Relaxed structures from a DFT study of Mn substituting for Al at the Σ5 (210)[001] symmetric tilt grain boundary in CsCl-type NiAl

They can include metastable forms and reference structures, such as a clean host or a free molecule. Learned potentials proposed many of the starting structures, and made any amorphous part.

A periodic cell (Al87MnNi88, net moment 4.7 μB), relaxed in r2SCAN with the first 24 atoms held:
176
Lattice="5.7275 6.4036 0 -5.7275 6.4036 0 0 0 28.8485" pbc="T T T"
Al -2.148 4.396 0.746
Al 0.716 4.396 0.746
Al 3.58 4.396 0.746
Al 0.716 10.8 0.746
Ni -3.58 6.177 1.605
Ni -0.716 6.177 1.605
Ni 2.148 6.177 1.605
Ni 5.012 6.177 1.605
Al 0.716 1.721 1.888
Al -2.148 8.125 1.888
Al 0.716 8.125 1.888
Al 3.58 8.125 1.888
Ni -2.148 4.043 27.233
Ni 0.716 4.044 27.233
Ni 3.58 4.043 27.233
Ni 0.716 10.447 27.233
Al -0.716 2.226 28.099
Al -3.58 8.63 28.099
Al -0.716 8.63 28.099
Al 2.148 8.63 28.099
Ni -5.012 6.721 28.502
Ni -2.148 6.721 28.502
Ni 0.716 6.721 28.502
Ni 3.58 6.721 28.502
Ni -0.716 3.614 2.636
Ni 2.148 3.614 2.638
Ni -0.716 10.018 2.637
Ni 2.148 10.018 2.635
Al -2.148 5.539 3.389
Al 0.716 5.54 3.389
Al 3.58 5.54 3.388
Al 0.716 11.943 3.388
Ni -0.716 1.116 3.922
Ni -3.581 7.519 3.923
Ni -0.716 7.519 3.923
Ni 2.147 7.52 3.921
Al -2.148 2.994 4.578
Al 0.713 2.993 4.578
Al -2.148 9.396 4.577
Al 0.718 9.396 4.577
Ni -3.581 4.892 5.266
Ni -0.716 4.892 5.266
Ni 2.147 4.889 5.264
Ni -0.716 11.293 5.264
Al -5.014 6.832 5.872
Al -2.149 6.832 5.871
Al 0.716 6.832 5.872
Al 3.579 6.832 5.87
Ni -0.718 2.335 6.488
Ni -3.582 8.738 6.483
Ni -0.715 8.738 6.483
Ni 2.148 8.739 6.488
Al -2.149 4.27 7.173
Al 0.713 4.267 7.172
Al 3.578 4.266 7.17
Al 0.716 10.671 7.172
Ni -3.58 6.207 7.812
Ni -0.719 6.207 7.812
Ni 2.148 6.201 7.807
Ni 5.008 6.201 7.807
Al 0.708 1.722 8.428
Al -2.15 8.126 8.427
Al 0.719 8.126 8.428
Al 3.578 8.123 8.433
Ni -0.725 3.661 9.089
Ni 2.145 3.654 9.088
Ni -0.718 10.058 9.088
Ni 2.152 10.064 9.09
Al 0.713 5.559 9.735
Al 3.577 5.555 9.737
Al 0.714 11.963 9.735
Al -2.15 5.572 9.759
Ni -0.721 1.063 10.371
Ni -3.596 7.487 10.35
Ni -0.705 7.487 10.35
Ni 2.147 7.467 10.371
Al -2.15 2.993 10.971
Al 0.708 2.999 10.965
Al -2.151 9.393 10.973
Al 0.718 9.402 10.964
Ni -3.593 4.869 11.681
Ni -0.708 4.87 11.681
Ni 2.142 4.891 11.677
Ni -0.716 11.294 11.677
Al -4.994 6.829 12.299
Mn -2.151 6.831 12.316
Al 0.693 6.83 12.3
Al 3.577 6.825 12.305
Ni -0.717 2.34 12.81
Ni 2.143 8.745 12.809
Ni -3.596 8.78 12.81
Ni -0.706 8.78 12.81
Al -2.15 4.172 13.659
Al 0.715 4.159 13.681
Al 3.577 4.179 13.672
Al 0.712 10.562 13.681
Ni -3.604 6.054 14.101
Ni -0.697 6.054 14.101
Ni 2.136 6.082 14.077
Ni 5.018 6.082 14.077
Al -0.721 1.995 15.172
Al -3.581 8.391 15.165
Al -0.722 8.391 15.165
Al 2.145 8.399 15.172
Ni -5.023 6.617 16.041
Ni -2.151 6.608 16.021
Ni 0.722 6.617 16.042
Ni 3.576 6.614 16.031
Al -3.588 4.664 16.32
Al -0.714 4.664 16.32
Al 2.147 4.666 16.315
Al -0.722 11.069 16.316
Ni -2.152 2.775 17.064
Ni 0.718 2.772 17.064
Ni -2.152 9.177 17.065
Ni 0.705 9.175 17.064
Al -0.722 0.852 17.818
Al -3.58 7.25 17.813
Al -0.721 7.251 17.813
Al 2.148 7.256 17.819
Ni -2.15 5.272 18.345
Ni 0.717 5.274 18.352
Ni 3.577 5.274 18.352
Ni 0.71 11.677 18.352
Al -0.718 3.398 19.005
Al 2.146 3.397 19.006
Al -0.72 9.801 19.006
Al 2.144 9.802 19.004
Ni 0.715 1.5 19.691
Ni -2.15 7.903 19.69
Ni 0.712 7.904 19.691
Ni 3.577 7.906 19.694
Al -3.581 5.962 20.297
Al -0.719 5.962 20.297
Al 2.146 5.963 20.299
Al 5.01 5.963 20.299
Ni -2.15 4.057 20.914
Ni 0.715 4.058 20.913
Ni 3.578 4.058 20.913
Ni 0.714 10.461 20.912
Al -0.717 2.125 21.599
Al -3.581 8.528 21.598
Al -0.718 8.529 21.599
Al 2.145 8.529 21.599
Ni -5.012 6.591 22.235
Ni -2.149 6.59 22.234
Ni 0.714 6.591 22.235
Ni 3.578 6.592 22.235
Al -3.581 4.671 22.858
Al -0.717 4.671 22.858
Al 2.147 4.672 22.858
Al -0.717 11.075 22.858
Ni -2.149 2.736 23.517
Ni 0.715 2.736 23.516
Ni -2.149 9.14 23.517
Ni 0.715 9.139 23.516
Al -0.716 0.832 24.162
Al -3.58 7.236 24.162
Al -0.717 7.236 24.162
Al 2.147 7.236 24.162
Ni -2.148 5.322 24.796
Ni 0.715 5.323 24.796
Ni 3.579 5.323 24.795
Ni 0.716 11.726 24.796
Al -0.716 3.393 25.395
Al 2.147 3.393 25.395
Al -0.716 9.797 25.395
Al 2.148 9.797 25.395
Ni 0.716 1.505 26.105
Ni -2.148 7.909 26.106
Ni 0.716 7.909 26.105
Ni 3.58 7.909 26.105
Al -3.58 5.967 26.728
Al -0.716 5.967 26.728
Al 2.148 5.967 26.728
Al 5.012 5.967 26.728

A slab (Al87MnNi88, net moment 4.4 μB), relaxed in r2SCAN with the first 24 atoms held:
176
Lattice="5.7275 6.4036 0 -5.7275 6.4036 0 0 0 40.62" pbc="T T F"
Ni -2.148 4.039 18.481
Ni 0.717 4.04 18.481
Ni 3.581 4.039 18.481
Ni 0.717 10.443 18.481
Al -0.716 2.218 19.343
Al -3.579 8.622 19.343
Al -0.715 8.622 19.343
Al 2.149 8.622 19.343
Ni -5.011 6.712 19.749
Ni -2.147 6.712 19.749
Ni 0.717 6.712 19.749
Ni 3.58 6.712 19.749
Al -2.148 4.391 20.841
Al 0.717 4.391 20.841
Al 3.581 4.391 20.841
Al 0.717 10.795 20.841
Ni -3.579 6.17 21.699
Ni -0.716 6.17 21.699
Ni 2.149 6.17 21.699
Ni 5.013 6.17 21.699
Al 0.717 1.718 21.979
Al -2.147 8.121 21.979
Al 0.717 8.121 21.979
Al 3.58 8.121 21.979
Mn -0.721 8.429 6.36
Al -0.721 1.97 6.515
Al -3.593 8.37 6.499
Al 2.152 8.371 6.5
Ni -5.022 6.611 7.217
Ni -2.175 6.612 7.22
Ni 0.734 6.612 7.22
Ni 3.58 6.611 7.216
Al -3.589 4.697 7.618
Al -0.721 4.71 7.605
Al 2.148 4.696 7.617
Al -0.72 11.104 7.645
Ni -2.149 2.816 8.308
Ni 0.707 2.816 8.307
Ni -2.157 9.205 8.303
Ni 0.715 9.205 8.303
Al -3.596 7.251 9.048
Al -0.72 7.259 9.009
Al 2.156 7.251 9.048
Al -0.72 0.846 9.051
Ni -2.151 5.296 9.625
Ni 0.712 5.296 9.624
Ni 3.573 5.29 9.634
Ni 0.716 11.693 9.634
Al -0.719 3.39 10.258
Al 2.142 3.388 10.257
Al -0.719 9.792 10.253
Al 2.147 9.792 10.257
Ni -2.148 7.88 10.93
Ni 0.709 7.88 10.93
Ni 0.711 1.477 10.955
Ni 3.578 7.88 10.955
Al 5.009 5.948 11.559
Al -3.58 5.95 11.557
Al -0.718 5.951 11.552
Al 2.143 5.95 11.557
Ni -2.15 4.033 12.177
Ni 0.714 4.034 12.177
Ni 3.578 4.03 12.178
Ni 0.714 10.434 12.178
Al -3.578 8.509 12.846
Al -0.718 8.507 12.842
Al 2.143 8.509 12.846
Al -0.718 2.108 12.852
Ni -5.011 6.577 13.494
Ni -2.147 6.574 13.495
Ni 0.713 6.574 13.494
Ni 3.577 6.577 13.494
Al -3.58 4.659 14.11
Al -0.717 4.659 14.111
Al 2.146 4.659 14.11
Al -0.717 11.063 14.111
Ni -2.149 2.729 14.762
Ni 0.717 2.729 14.762
Ni -2.147 9.132 14.758
Ni 0.715 9.132 14.757
Al -0.716 0.828 15.415
Al -3.579 7.232 15.415
Al -0.716 7.231 15.414
Al 2.146 7.232 15.415
Ni -2.148 5.317 16.041
Ni 0.716 5.317 16.041
Ni 3.579 5.319 16.038
Ni 0.717 11.723 16.038
Al -0.716 3.387 16.644
Al 2.149 3.387 16.643
Al -0.715 9.792 16.642
Al 2.147 9.79 16.643
Ni 0.717 1.501 17.355
Ni -2.147 7.905 17.354
Ni 0.715 7.905 17.354
Ni 3.58 7.905 17.354
Al -3.579 5.962 17.974
Al -0.716 5.962 17.975
Al 2.149 5.962 17.974
Al 5.012 5.962 17.974
Ni -0.715 3.609 22.73
Ni 2.149 3.609 22.73
Ni -0.715 10.013 22.73
Ni 2.149 10.013 22.73
Al -2.147 5.535 23.484
Al 0.717 5.535 23.484
Al 3.581 5.535 23.484
Al 0.717 11.939 23.484
Ni -0.716 1.115 24.012
Ni -3.579 7.519 24.012
Ni -0.716 7.519 24.012
Ni 2.148 7.519 24.012
Al -2.147 2.99 24.673
Al 0.717 2.99 24.673
Al -2.147 9.394 24.674
Al 0.717 9.394 24.674
Ni -3.58 4.889 25.365
Ni -0.716 4.889 25.365
Ni 2.148 4.889 25.365
Ni -0.716 11.292 25.366
Al -5.012 6.832 25.958
Al -2.148 6.832 25.958
Al 0.715 6.832 25.958
Al 3.579 6.832 25.958
Ni -0.716 2.334 26.587
Ni -3.58 8.738 26.587
Ni -0.716 8.738 26.587
Ni 2.148 8.738 26.587
Al -2.149 4.257 27.27
Al 0.715 4.257 27.27
Al 3.579 4.257 27.27
Al 0.715 10.661 27.27
Ni -3.581 6.195 27.889
Ni -0.717 6.195 27.889
Ni 2.147 6.195 27.889
Ni 5.01 6.195 27.889
Al 0.715 1.711 28.523
Al -2.149 8.114 28.523
Al 0.715 8.114 28.523
Al 3.579 8.114 28.523
Ni -0.717 3.621 29.193
Ni 2.146 3.621 29.193
Ni -0.718 10.024 29.193
Ni 2.147 10.024 29.193
Al -2.15 5.549 29.807
Al 0.714 5.549 29.807
Al 3.578 5.549 29.807
Al 0.714 11.952 29.807
Ni -0.718 1.063 30.436
Ni -3.582 7.466 30.436
Ni -0.718 7.466 30.436
Ni 2.146 7.466 30.436
Al -2.15 2.99 31.123
Al 0.714 2.989 31.123
Al -2.15 9.393 31.123
Al 0.714 9.393 31.123
Ni -3.582 4.916 31.706
Ni -0.719 4.916 31.706
Ni 2.145 4.916 31.706
Ni -0.719 11.32 31.706
Al -5.014 6.878 32.379
Al -2.15 6.878 32.379
Al 0.714 6.878 32.379
Al 3.577 6.878 32.379
Ni -0.718 2.39 32.997
Ni -3.582 8.794 32.997
Ni -0.718 8.794 32.997
Ni 2.146 8.794 32.997
Al -2.15 4.277 33.718
Al 0.714 4.277 33.718
Al 3.577 4.277 33.718
Al 0.714 10.681 33.718
Ni -3.582 6.19 34.122
Ni -0.719 6.19 34.122
Ni 2.146 6.19 34.122
Ni 5.009 6.19 34.122

A slab (Al87MnNi88, net moment 4.5 μB), relaxed in r2SCAN with the first 24 atoms held:
176
Lattice="5.7275 6.4036 0 -5.7275 6.4036 0 0 0 40.62" pbc="T T F"
Ni -2.148 4.039 18.481
Ni 0.717 4.04 18.481
Ni 3.581 4.039 18.481
Ni 0.717 10.443 18.481
Al -0.716 2.218 19.343
Al -3.579 8.622 19.343
Al -0.715 8.622 19.343
Al 2.149 8.622 19.343
Ni -5.011 6.712 19.749
Ni -2.147 6.712 19.749
Ni 0.717 6.712 19.749
Ni 3.58 6.712 19.749
Al -2.148 4.391 20.841
Al 0.717 4.391 20.841
Al 3.581 4.391 20.841
Al 0.717 10.795 20.841
Ni -3.579 6.17 21.699
Ni -0.716 6.17 21.699
Ni 2.149 6.17 21.699
Ni 5.013 6.17 21.699
Al 0.717 1.718 21.979
Al -2.147 8.121 21.979
Al 0.717 8.121 21.979
Al 3.58 8.121 21.979
Al -0.719 1.978 6.496
Al -3.601 8.382 6.481
Al -0.72 8.356 6.532
Al 2.163 8.383 6.482
Ni -5.02 6.623 7.204
Ni -2.195 6.613 7.181
Ni 0.756 6.614 7.18
Ni 3.581 6.624 7.203
Al -3.589 4.706 7.603
Al -0.719 4.732 7.638
Al 2.151 4.707 7.602
Al -0.72 11.118 7.621
Ni -2.139 2.823 8.295
Ni 0.702 2.823 8.295
Ni -2.176 9.235 8.27
Ni 0.736 9.235 8.268
Al -0.719 0.851 9.04
Mn -0.719 7.248 9.027
Al -3.577 7.258 9.04
Al 2.139 7.259 9.04
Ni -2.171 5.283 9.618
Ni 0.734 5.284 9.619
Ni 3.58 5.292 9.624
Ni 0.71 11.694 9.624
Al -0.718 9.767 10.233
Al -0.718 3.388 10.258
Al 2.144 3.386 10.254
Al 2.147 9.789 10.254
Ni 3.582 7.875 10.95
Ni 0.71 1.471 10.95
Ni -2.172 7.883 10.964
Ni 0.734 7.883 10.963
Al -0.718 5.956 11.534
Al -3.586 5.943 11.556
Al 2.151 5.943 11.556
Al 5.01 5.94 11.552
Ni -2.146 4.032 12.178
Ni 0.711 4.033 12.179
Ni 3.583 4.021 12.172
Ni 0.71 10.425 12.172
Al -0.717 8.504 12.848
Al -0.717 2.105 12.85
Al -3.586 8.509 12.853
Al 2.152 8.509 12.852
Ni -5.015 6.572 13.493
Ni -2.15 6.573 13.492
Ni 0.716 6.573 13.492
Ni 3.582 6.572 13.493
Al -3.582 4.657 14.108
Al -0.717 4.66 14.108
Al 2.149 4.657 14.109
Al -0.717 11.059 14.109
Ni -2.147 2.73 14.762
Ni 0.715 2.729 14.762
Ni -2.148 9.131 14.762
Ni 0.716 9.131 14.761
Al -0.716 0.828 15.416
Al -3.581 7.23 15.415
Al -0.716 7.229 15.414
Al 2.149 7.23 15.415
Ni -2.149 5.318 16.037
Ni 0.717 5.318 16.037
Ni 3.581 5.317 16.038
Ni 0.715 11.721 16.037
Al -0.716 3.388 16.644
Al 2.148 3.387 16.644
Al -0.715 9.79 16.644
Al 2.148 9.791 16.644
Ni 0.717 1.502 17.354
Ni -2.147 7.904 17.354
Ni 0.716 7.904 17.354
Ni 3.58 7.905 17.354
Al -3.579 5.962 17.973
Al -0.715 5.961 17.973
Al 2.149 5.962 17.973
Al 5.012 5.962 17.974
Ni -0.715 3.609 22.73
Ni 2.149 3.609 22.73
Ni -0.714 10.013 22.73
Ni 2.149 10.013 22.73
Al -2.147 5.535 23.484
Al 0.717 5.535 23.484
Al 3.581 5.535 23.484
Al 0.717 11.938 23.484
Ni -0.716 1.115 24.011
Ni -3.58 7.519 24.012
Ni -0.716 7.519 24.012
Ni 2.148 7.518 24.012
Al -2.148 2.99 24.673
Al 0.716 2.99 24.673
Al -2.147 9.394 24.673
Al 0.716 9.394 24.673
Ni -3.58 4.888 25.365
Ni -0.716 4.888 25.365
Ni 2.148 4.888 25.365
Ni -0.716 11.292 25.365
Al -5.012 6.832 25.957
Al -2.148 6.832 25.957
Al 0.715 6.832 25.957
Al 3.579 6.832 25.957
Ni -0.716 2.334 26.586
Ni -3.58 8.738 26.586
Ni -0.717 8.738 26.587
Ni 2.147 8.738 26.586
Al -2.149 4.257 27.27
Al 0.715 4.257 27.269
Al 3.579 4.257 27.27
Al 0.715 10.66 27.27
Ni -3.581 6.195 27.888
Ni -0.717 6.195 27.888
Ni 2.147 6.195 27.888
Ni 5.01 6.195 27.888
Al 0.715 1.71 28.522
Al -2.149 8.114 28.522
Al 0.715 8.114 28.522
Al 3.578 8.114 28.522
Ni -0.718 3.62 29.192
Ni 2.146 3.62 29.192
Ni -0.718 10.024 29.192
Ni 2.146 10.024 29.192
Al -2.15 5.548 29.806
Al 0.714 5.548 29.806
Al 3.578 5.548 29.806
Al 0.714 11.951 29.806
Ni -0.718 1.062 30.435
Ni -3.582 7.466 30.435
Ni -0.718 7.466 30.435
Ni 2.146 7.466 30.435
Al -2.15 2.989 31.121
Al 0.713 2.989 31.121
Al -2.151 9.392 31.121
Al 0.713 9.392 31.121
Ni -3.583 4.915 31.705
Ni -0.719 4.915 31.705
Ni 2.145 4.915 31.705
Ni -0.719 11.319 31.705
Al -5.014 6.877 32.377
Al -2.15 6.877 32.377
Al 0.713 6.877 32.377
Al 3.577 6.877 32.377
Ni -0.719 2.389 32.995
Ni -3.582 8.793 32.995
Ni -0.719 8.793 32.995
Ni 2.145 8.793 32.995
Al -2.15 4.276 33.717
Al 0.713 4.276 33.717
Al 3.577 4.276 33.717
Al 0.713 10.679 33.717
Ni -3.582 6.188 34.12
Ni -0.719 6.188 34.12
Ni 2.145 6.189 34.12
Ni 5.009 6.188 34.12

A slab (Al87MnNi88, net moment 5 μB), relaxed in r2SCAN with the first 24 atoms held:
176
Lattice="5.7275 6.4036 0 -5.7275 6.4036 0 0 0 40.62" pbc="T T F"
Ni -2.148 4.039 18.481
Ni 0.717 4.04 18.481
Ni 3.581 4.039 18.481
Ni 0.717 10.443 18.481
Al -0.716 2.218 19.343
Al -3.579 8.622 19.343
Al -0.715 8.622 19.343
Al 2.149 8.622 19.343
Ni -5.011 6.712 19.749
Ni -2.147 6.712 19.749
Ni 0.717 6.712 19.749
Ni 3.58 6.712 19.749
Al -2.148 4.391 20.841
Al 0.717 4.391 20.841
Al 3.581 4.391 20.841
Al 0.717 10.795 20.841
Ni -3.579 6.17 21.699
Ni -0.716 6.17 21.699
Ni 2.149 6.17 21.699
Ni 5.013 6.17 21.699
Al 0.717 1.718 21.979
Al -2.147 8.121 21.979
Al 0.717 8.121 21.979
Al 3.58 8.121 21.979
Al -0.719 1.963 6.51
Al -3.554 8.41 6.497
Al -0.72 8.386 6.513
Al 2.113 8.411 6.498
Ni -2.148 6.623 7.218
Ni 0.708 6.623 7.218
Ni -4.951 6.661 7.2
Ni 3.511 6.661 7.2
Mn -0.72 11.09 7.491
Al -3.6 4.708 7.616
Al -0.72 4.712 7.624
Al 2.159 4.708 7.616
Ni -2.157 2.827 8.3
Ni 0.716 2.828 8.3
Ni -2.168 9.195 8.334
Ni 0.728 9.195 8.334
Al -0.719 0.836 9.011
Al -0.72 7.247 9.051
Al -3.582 7.256 9.055
Al 2.143 7.256 9.054
Ni -2.16 5.287 9.627
Ni 0.722 5.287 9.627
Ni 3.587 5.295 9.609
Ni 0.703 11.698 9.608
Al -0.719 9.793 10.249
Al -0.719 3.388 10.252
Al 2.145 3.39 10.266
Al 2.145 9.793 10.265
Ni 0.7 1.473 10.941
Ni 3.59 7.875 10.941
Ni -2.154 7.875 10.951
Ni 0.716 7.875 10.951
Al -3.589 5.946 11.552
Al -0.718 5.947 11.554
Al 2.153 5.946 11.552
Al 5.01 5.944 11.551
Ni -2.149 4.032 12.178
Ni 0.714 4.033 12.178
Ni 3.581 4.029 12.181
Ni 0.711 10.433 12.181
Al -0.717 2.106 12.848
Al -3.585 8.508 12.846
Al -0.717 8.507 12.848
Al 2.15 8.508 12.846
Ni -5.015 6.573 13.492
Ni -2.153 6.576 13.49
Ni 0.719 6.576 13.49
Ni 3.581 6.574 13.493
Al -3.581 4.659 14.11
Al -0.717 4.661 14.11
Al 2.147 4.659 14.11
Al -0.717 11.061 14.112
Ni -2.148 2.73 14.759
Ni 0.715 2.73 14.759
Ni -2.149 9.131 14.762
Ni 0.717 9.131 14.761
Al -0.716 0.828 15.415
Al -3.581 7.232 15.414
Al -0.716 7.231 15.412
Al 2.149 7.231 15.414
Ni -2.148 5.319 16.038
Ni 0.717 5.319 16.038
Ni 3.58 5.318 16.04
Ni 0.716 11.722 16.04
Al -0.716 3.388 16.643
Al 2.147 3.388 16.643
Al -0.715 9.791 16.643
Al 2.149 9.791 16.643
Ni 0.716 1.502 17.354
Ni -2.147 7.905 17.352
Ni 0.716 7.905 17.352
Ni 3.58 7.905 17.354
Al -3.579 5.962 17.974
Al -0.715 5.962 17.974
Al 2.148 5.962 17.974
Al 5.012 5.962 17.974
Ni -0.715 3.609 22.73
Ni 2.149 3.609 22.73
Ni -0.715 10.013 22.73
Ni 2.149 10.013 22.73
Al -2.147 5.535 23.484
Al 0.717 5.535 23.484
Al 3.581 5.535 23.484
Al 0.717 11.938 23.484
Ni -0.716 1.115 24.011
Ni -3.58 7.518 24.012
Ni -0.716 7.518 24.012
Ni 2.148 7.518 24.012
Al -2.148 2.99 24.673
Al 0.716 2.99 24.673
Al -2.147 9.393 24.673
Al 0.716 9.393 24.673
Ni -3.58 4.888 25.365
Ni -0.716 4.888 25.365
Ni 2.148 4.888 25.364
Ni -0.716 11.291 25.365
Al -5.012 6.831 25.957
Al -2.148 6.831 25.957
Al 0.715 6.831 25.957
Al 3.579 6.831 25.957
Ni -0.716 2.334 26.586
Ni -3.58 8.737 26.586
Ni -0.716 8.737 26.586
Ni 2.147 8.737 26.586
Al -2.149 4.256 27.269
Al 0.715 4.256 27.269
Al 3.579 4.256 27.269
Al 0.715 10.66 27.269
Ni -3.581 6.194 27.888
Ni -0.717 6.194 27.888
Ni 2.147 6.194 27.888
Ni 5.01 6.194 27.888
Al 0.715 1.709 28.521
Al -2.149 8.113 28.521
Al 0.715 8.113 28.521
Al 3.578 8.113 28.521
Ni -0.718 3.619 29.192
Ni 2.146 3.619 29.192
Ni -0.718 10.023 29.192
Ni 2.146 10.023 29.192
Al -2.15 5.547 29.805
Al 0.714 5.547 29.805
Al 3.578 5.547 29.805
Al 0.714 11.951 29.806
Ni -0.718 1.061 30.435
Ni -3.582 7.465 30.435
Ni -0.718 7.465 30.435
Ni 2.146 7.465 30.435
Al -2.15 2.988 31.121
Al 0.713 2.988 31.121
Al -2.151 9.391 31.121
Al 0.713 9.391 31.121
Ni -3.583 4.914 31.704
Ni -0.719 4.914 31.704
Ni 2.145 4.914 31.704
Ni -0.719 11.318 31.704
Al -5.014 6.876 32.377
Al -2.15 6.876 32.377
Al 0.713 6.876 32.377
Al 3.577 6.876 32.377
Ni -0.719 2.388 32.995
Ni -3.582 8.792 32.995
Ni -0.719 8.792 32.995
Ni 2.145 8.792 32.995
Al -2.15 4.275 33.717
Al 0.713 4.275 33.716
Al 3.577 4.275 33.717
Al 0.713 10.678 33.716
Ni -3.582 6.188 34.119
Ni -0.719 6.188 34.119
Ni 2.146 6.188 34.119
Ni 5.009 6.188 34.119

A slab (Al87MnNi88, net moment 6.1 μB), relaxed in r2SCAN with the first 24 atoms held:
176
Lattice="5.7275 6.4036 0 -5.7275 6.4036 0 0 0 40.62" pbc="T T F"
Ni -2.148 4.039 18.481
Ni 0.717 4.04 18.481
Ni 3.581 4.039 18.481
Ni 0.717 10.443 18.481
Al -0.716 2.218 19.343
Al -3.579 8.622 19.343
Al -0.715 8.622 19.343
Al 2.149 8.622 19.343
Ni -5.011 6.712 19.749
Ni -2.147 6.712 19.749
Ni 0.717 6.712 19.749
Ni 3.58 6.712 19.749
Al -2.148 4.391 20.841
Al 0.717 4.391 20.841
Al 3.581 4.391 20.841
Al 0.717 10.795 20.841
Ni -3.579 6.17 21.699
Ni -0.716 6.17 21.699
Ni 2.149 6.17 21.699
Ni 5.013 6.17 21.699
Al 0.717 1.718 21.979
Al -2.147 8.121 21.979
Al 0.717 8.121 21.979
Al 3.58 8.121 21.979
Al -0.721 1.967 6.499
Al -3.585 8.371 6.499
Al -0.722 8.371 6.499
Al 2.143 8.371 6.499
Ni -5.017 6.619 7.21
Ni -2.153 6.619 7.21
Ni 0.71 6.619 7.209
Ni 3.575 6.619 7.21
Al -3.585 4.71 7.62
Al -0.721 4.71 7.62
Al 2.142 4.71 7.62
Al -0.721 11.113 7.62
Ni -2.153 2.817 8.29
Ni 0.711 2.817 8.291
Ni -2.154 9.22 8.291
Ni 0.71 9.22 8.291
Al -0.72 0.85 9.042
Al -3.584 7.253 9.042
Al -0.721 7.253 9.042
Al 2.143 7.253 9.042
Ni -2.152 5.292 9.627
Ni 0.712 5.293 9.627
Ni 3.576 5.293 9.627
Ni 0.712 11.696 9.627
Al -0.719 3.387 10.252
Al 2.144 3.387 10.253
Al -0.72 9.791 10.252
Al 2.144 9.791 10.252
Ni 0.712 1.476 10.948
Ni -2.151 7.88 10.948
Ni 0.712 7.88 10.948
Ni 3.576 7.88 10.948
Al -3.582 5.948 11.554
Al -0.719 5.948 11.554
Al 2.145 5.949 11.554
Al 5.009 5.948 11.554
Ni -2.15 4.03 12.176
Ni 0.714 4.03 12.176
Ni 3.578 4.03 12.176
Ni 0.714 10.434 12.176
Al -0.718 2.106 12.847
Al -3.582 8.51 12.848
Al -0.718 8.51 12.847
Al 2.146 8.51 12.847
Ni -5.013 6.575 13.492
Ni -2.149 6.575 13.492
Ni 0.715 6.575 13.492
Ni 3.578 6.575 13.492
Al -3.581 4.659 14.109
Al -0.717 4.659 14.109
Al 2.147 4.659 14.109
Al -0.717 11.062 14.109
Ni -2.148 2.73 14.76
Ni 0.715 2.73 14.76
Ni -2.148 9.134 14.76
Ni 0.715 9.133 14.76
Al -0.716 0.829 15.415
Al -3.58 7.232 15.414
Al -0.716 7.232 15.414
Al 2.147 7.232 15.414
Ni -2.148 5.319 16.038
Ni 0.716 5.319 16.037
Ni 3.58 5.319 16.038
Ni 0.716 11.723 16.037
Al -0.716 3.388 16.643
Al 2.148 3.388 16.643
Al -0.716 9.792 16.643
Al 2.148 9.792 16.643
Ni 0.716 1.502 17.354
Ni -2.148 7.905 17.354
Ni 0.716 7.906 17.354
Ni 3.58 7.905 17.354
Al -3.579 5.962 17.973
Al -0.716 5.962 17.973
Al 2.148 5.962 17.973
Al 5.012 5.962 17.974
Ni -0.715 3.61 22.729
Ni 2.149 3.61 22.73
Ni -0.714 10.013 22.729
Ni 2.15 10.013 22.73
Al -2.147 5.535 23.484
Al 0.717 5.535 23.484
Al 3.581 5.535 23.484
Al 0.716 11.938 23.484
Ni -0.716 1.115 24.011
Ni -3.581 7.518 24.011
Ni -0.714 7.518 24.011
Ni 2.149 7.519 24.011
Al -2.147 2.992 24.673
Al 0.715 2.991 24.672
Al -2.147 9.393 24.671
Al 0.718 9.395 24.672
Ni -3.581 4.891 25.367
Ni -0.715 4.891 25.367
Ni 2.149 4.887 25.366
Ni -0.717 11.29 25.366
Al -5.016 6.832 25.958
Al -2.148 6.833 25.956
Al 0.719 6.832 25.958
Al 3.579 6.832 25.958
Ni -0.717 2.336 26.587
Ni -3.583 8.738 26.581
Ni -0.714 8.737 26.581
Ni 2.148 8.74 26.587
Al -2.149 4.259 27.269
Al 0.717 4.257 27.271
Al 3.579 4.256 27.271
Al 0.713 10.661 27.271
Ni -3.584 6.197 27.886
Ni -0.715 6.198 27.886
Ni 2.15 6.193 27.893
Ni 5.007 6.193 27.894
Al 0.711 1.712 28.519
Al -2.15 8.119 28.511
Al 0.718 8.116 28.519
Al 3.578 8.115 28.52
Ni -0.717 3.622 29.192
Ni 2.152 3.622 29.2
Ni -0.724 10.025 29.2
Ni 2.146 10.025 29.192
Al -2.15 5.548 29.802
Al 0.716 5.547 29.807
Al 3.577 5.543 29.82
Al 0.711 11.95 29.807
Ni -0.729 1.058 30.436
Ni -3.575 7.473 30.412
Ni -0.725 7.473 30.412
Ni 2.156 7.462 30.436
Al -2.151 2.983 31.123
Al 0.71 2.992 31.113
Al 0.716 9.396 31.113
Al -2.151 9.398 31.151
Ni -3.576 4.908 31.702
Ni -0.726 4.908 31.701
Ni 2.139 4.921 31.735
Ni -0.714 11.324 31.735
Al -4.992 6.876 32.329
Al 0.691 6.876 32.329
Al -2.151 6.883 32.369
Al 3.577 6.865 32.409
Ni -0.714 2.379 32.992
Ni 2.105 2.367 32.984
Ni -0.679 8.771 32.983
Ni 2.141 8.782 32.992
Al -2.15 4.273 33.712
Al 0.712 4.261 33.73
Al 0.714 10.665 33.729
Mn 3.576 4.305 33.795
Ni -3.59 6.193 34.106
Ni -0.712 6.193 34.106
Ni 2.037 6.253 34.117
Ni 5.117 6.253 34.118
